rhombohedral Fe₂CuAl₂ in R-3m | r2SCAN meta-GGA | N(E_F): 0.37 per eV per atom
tetragonal ThCu₄Si₃ in P4/mmm | r2SCAN meta-GGA | N(E_F): 0.25 per eV per atom
BaCuGa in P213 | r2SCAN meta-GGA | N(E_F): 0.24 per eV per atom
tetragonal MgIn₁₉ in P4/mmm | r2SCAN meta-GGA | N(E_F): 0.41 per eV per atom